First-principles data

With r2SCAN+rVV10, we obtain for CdC2H3PO3·H2O in Pmn21 a DOS effective mass m*_DOS (holes) of 3.3 mₑ, a VB effective density of states at 300 K of 1.5e+20 cm^-3 and a splitting of the top two valence bands of 0.10 eV.

Calculations on In2 La8 Pt1 in #12 with r²SCAN yield a Drude plasma energy ħΩ_p of 2.14 eV, a square root of the mean-square Fermi velocity of 2.52 ×10⁵ m/s, a ρ0λ product of 28.8 ×10⁻¹⁶ Ω m², a minimum plasma energy ħω_p of 1.74 eV, a largest principal value of ωp of 2.35 eV and a figure of merit ρλ along the optimal transport axis of 24.7 ×10⁻¹⁶ Ω m².

Calculations on C2 Ce2 W1 in #136 with r²SCAN yield a logarithmic derivative of the magnetic moment with respect to volume of 5.99 and a bulk modulus B of 121 GPa.

Calculations on N1 S1 Y2 in #160 with HSE yield a magnitude of the largest Y magnetic moment within atomic spheres of 0.16 μ_B.

With r2SCAN with spin–orbit coupling, we obtain for Bi4GeSe7 in P-3m1 a valence-band spin-splitting energy of 0.00 meV, a coefficient α of the SOC-induced valence-band spin splitting of 0.00 eV Å, a spin splitting ΔCB of 0.00 meV and a spin-splitting parameter α of the conduction band of 0.00 eV Å.

Calculations on NbRe in Pm-3m with r²SCAN yield a λ at the reflectance dip of 480 nm and a reflectance at the dip minimum of 51 %.

Calculations on F8 O1 W2 in #1 with r2SCAN+U+rVV10 yield an electron effective mass at 15° from the c axis of 3.4 mₑ, an electron eff. mass (15° off the (100) normal) of 9.7 mₑ and an electron effective mass me* (13° off the b-axis) of 26 mₑ.

With r²SCAN, we obtain for PtGe in C2/m a D(EF) of 0.31 per eV per atom.

With r²SCAN, we obtain for In1 O6 Pu1 Sr1 in #163 a m*_DOS (electrons) of 4.3 mₑ, an effective density of states at the conduction band edge at 300 K of 2.3e+20 cm^-3, a gap to the next-higher conduction band in the same spin channel of 0.00 eV, a separation between the spin-up and spin-down conduction band minima of 0.19 eV, an effective mass of holes of 6.7 mₑ and a DOS effective mass m*_DOS (holes) of 5.4 mₑ.

Calculations on Gd6 O12 Os1 in #148 with r²SCAN yield a net spin moment of 0.84 μB per atom.

With HSE, we obtain for Cs2TaI5Cl in I4mm a magnitude of the largest Ta magnetic moment within atomic spheres of 0.53 μ_B.

Calculations on Hg4 Pt1 in #229 with r²SCAN yield a D(EF) of 0.21 per eV per atom.

With r²SCAN, we obtain for Mg1 Pd3 Sr2 Zn4 in #115 an average Bader charge of Sr of 1.38 e, an average Bader charge of Mg of 1.41 e, an average Bader charge of Pd of -1.09 e and an average Bader charge of Zn of -0.22 e.

Calculations on Ga1 Mg2 Zn1 in #38 with r²SCAN yield a ρλ product along the least favorable axis of 20.7 ×10⁻¹⁶ Ω m².

Calculations on Ba1 Ga2 Ge1 Se6 in #1 with r2SCAN+rVV10 shifted to the HSE06 gap yield a refractive index in the long-wavelength limit of 2.58, an electronic part of the relative permittivity (εel) of 6.67, an optical constant n at 589 nm of 2.79, a zero-frequency electronic birefringence Δn(0) of 0.095, a birefringence Δn at 589 nm of 0.132 and an Abbe number of 8.9.

Calculations on Al1 Cu1 Hf1 in #74 with r²SCAN yield a ratio of absorption cross-section to particle volume for a small sphere suspended in water at wavelengths of 400 to 700 nm of 21 μm²/μm³ and a ratio of absorption cross-section to particle volume for a small sphere suspended in water at wavelengths of 700 to 1350 nm of 5.0 μm²/μm³.